## theta-aluminium oxide (space group C2/m, No. 12), Ga-Mg pair (GaAl–MgAl), charge +1, spin 1, on the Al site with 4 O at a mean 1.77 Å and the Al site with 6 O at a mean 1.93 Å, about C1 symmetry, nucleus: O with 3 Al at 1.77 to 1.87 Å, 2.63 Å from the atom with the most spin
HSE results
isotropic part of the ¹⁷O hyperfine tensor: -5.13 MHz
anisotropic ¹⁷O hyperfine coupling constant b (A∥ = a + 2b): -5.17 MHz
¹⁷O quadrupole coupling constant: 3.81 MHz
quadrupolar asymmetry parameter ηQ: 0.38
Voronoi atomic spin population ρ: 0.057 electrons
s-orbital spin population in the atom's PAW sphere: 0.002 electrons

## monoclinic hafnium dioxide, Nb-Y pair (NbHf–YHf), charge -1, spin 1/2, about C1 symmetry, nucleus: O with 1 Nb at 2.02 Å and 2 Hf at 2.07 to 2.12 Å, 2.02 Å from the atom with the most spin
DD-PBE0 on HSE06 geometries results
isotropic part of the ¹⁷O hyperfine tensor: 3.48 MHz
anisotropic ¹⁷O hyperfine coupling constant b (A∥ = a + 2b): -3.75 MHz
Voronoi atomic spin population ρ: 0.032 electrons